First-principles data

PtTi₃N (I4/mcm)
functional: r²SCAN
L*: 75
a* coordinate in CIELAB color space: 5
color parameter b*: 1
chroma C*: 5

IrRh₂Mg (Imm2)
functional: r²SCAN
L*: 86
a* coordinate in CIELAB color space: 0.00
color parameter b*: -1
chroma C*: 1